DFT results

r²SCAN gives YPa3Pt4 [P-1] a magnetization M of 0.00 Bohr magnetons per atom. HSEsol gives TlLa3O6 [R-3, rhombohedral] a magnetization M of 0.00 Bohr magnetons per atom. r²SCAN predicts that AgAl11O17 [P63/mmc, hexagonal] has a magnetization M of 0.00 Bohr magnetons per atom. r2SCAN+rVV10 gives La2Po2O7 [Fd-3m] a magnetization M of 0.00 Bohr magnetons per atom. HSE06+D3 gives Hg3(BF4)2F4 [P-1, triclinic] a magnetization M of 0.00 Bohr magnetons per atom. r2SCAN0 predicts that BeAl15Hf7O36(AsO4) [P1] has a magnetization M of 0.00 Bohr magnetons per atom. HSE06+D3 gives Mg5SeS4 [I4/mmm, tetragonal] a magnetization M of 0.00 Bohr magnetons per atom. r²SCAN predicts that Rb2Mg7Mo12O32 [R-3m] has a magnetization M of 0.01 Bohr magnetons per atom. r²SCAN predicts that Nb2Mn2FeSi [Cmcm, orthorhombic] has a magnetization M of 0.00 Bohr magnetons per atom. r2SCAN+rVV10 gives Ba5PtSe4 [I4/m, tetragonal] a magnetization M of 0.00 Bohr magnetons per atom. r2SCAN+rVV10 predicts that InAsO4 [Cmcm, orthorhombic] has a magnetization M of 0.00 Bohr magnetons per atom. r²SCAN predicts that Ba2Nb2O5N [I4/mmm] has a magnetization M of 0.00 Bohr magnetons per atom. r²SCAN predicts that Ca3PN [Pnma, orthorhombic] has a magnetization M of 0.00 Bohr magnetons per atom. r2SCAN+rVV10 predicts that TlMoSe2 [P63/mmc] has a magnetization M of 0.00 Bohr magnetons per atom. r²SCAN gives Sc2Te3 [R-3, rhombohedral] a magnetization M of 0.00 Bohr magnetons per atom. GGA-PBEsol gives CsTa5W4Si18N36 [P-6, hexagonal] a magnetization M of 0.00 Bohr magnetons per atom. r²SCAN predicts that Pd2PtGa [P4/mbm] has a magnetization M of 0.00 Bohr magnetons per atom. HSE gives Ga2TiSe4 [P3m1, trigonal] a magnetization M of 0.00 Bohr magnetons per atom. vdW-DF-cx gives ScTe3 [P21/m, monoclinic] a magnetization M of 0.00 Bohr magnetons per atom. r²SCAN predicts that Mn2Fe2Rh5Hg3 [Pmmm, orthorhombic] (remark: the magnetic order is undecided) has a magnetization M of 1.49 Bohr magnetons per atom. r²SCAN predicts that Ti4PbC3 [P63/mmc] has a magnetization M of 0.00 Bohr magnetons per atom. GGA-PBEsol predicts that Ta4AuC2 [P63/mmc, hexagonal] has a magnetization M of 0.00 Bohr magnetons per atom. r²SCAN predicts that CeSmN2 [R-3m, rhombohedral] (remark: 4f moments left out; the magnetic order is undecided) has a magnetization M of 0.00 Bohr magnetons per atom. GGA-PBEsol gives La2Ru2Al2B [I4/mmm, tetragonal] a magnetization M of 0.00 Bohr magnetons per atom. r²SCAN predicts that Mo2ReAsTe3 [P-1, triclinic] has a magnetization M of 0.00 Bohr magnetons per atom. r2SCAN+rVV10 gives Mn(NO3)2 [Pa-3, cubic] a magnetization M of 0.00 Bohr magnetons per atom. r2SCAN+rVV10 predicts that Mg19Sb13 [P2/m, monoclinic] has a magnetization M of 0.00 Bohr magnetons per atom. r²SCAN predicts that InHf4Sn2N3 [R-3m, rhombohedral] has a magnetization M of 0.00 Bohr magnetons per atom. r²SCAN gives Pd2ZnAl [Fm-3m, cubic] a magnetization M of 0.00 Bohr magnetons per atom. r²SCAN predicts that TeO3 [P63/mmc] has a magnetization M of 0.00 Bohr magnetons per atom. r2SCAN+rVV10 gives Sc4ZrN5 [Immm, orthorhombic] a magnetization M of 0.00 Bohr magnetons per atom. r2SCAN+rVV10 predicts that CuMg12Zn3Te16 [I-43m] has a magnetization M of 0.03 Bohr magnetons per atom.